DFT results

At the DFT-r2SCAN level, Hf2ZrNi4Sb4 (I-42m) (at a temperature of 300 K) shows a κL,a of 8.6 W/m-K, a lattice contribution to the b-axis thermal conductivity of 8.6 W/m-K and a LTC along the c-axis of 8.0 W/m-K.
At the r²SCAN+U level, CrWO3 (P21/c) (at a temperature of 300 K) shows a κL,a of 11 W/m-K, a lattice contribution to the b-axis thermal conductivity of 11 W/m-K and a LTC along the c-axis of 9.1 W/m-K.
At the r²SCAN+rVV10 level, Ba2Zr6BCl17 (I4/m) (at a temperature of 300 K) shows a lattice thermal conductivity of 0.69 W/m-K, a lattice thermal conductivity κl in the absence of isotopic disorder of 0.71 W/m-K, a κL at 100 nm grain size of 0.57 W/m-K, a lattice heat diffusivity of 0.45 mm²/s, a CV/V of 1.53 MJ/(m³ K) and a heat-capacity-weighted anharmonic linewidth (% of frequency) of 2.3.
At the DFT-r2SCAN level, dolomite-type SrSn(BO3)2 (R-3) (at 600 K) shows a lattice thermal conductivity of 3.8 W/m-K, a lattice thermal conductivity κl in the absence of isotopic disorder of 3.8 W/m-K, a κL at 100 nm grain size of 3.0 W/m-K, a lattice heat diffusivity of 1.3 mm²/s, a CV/V of 2.95 MJ/(m³ K) and a heat-capacity-weighted anharmonic linewidth (% of frequency) of 3.0.